Calculated properties

We ran DFT-r2SCAN on TaCrCo intermetallic (Amm2, #38) and found that its states at Fermi level with spin-orbit coupling is 0.97 per eV per atom and its cohesive energy with spin-orbit coupling is 5.24 eV/atom. When BaBi3Sb (P-1) is calculated with r2SCAN+rVV10, the states at Fermi level with spin-orbit coupling is 0.44 per eV per atom.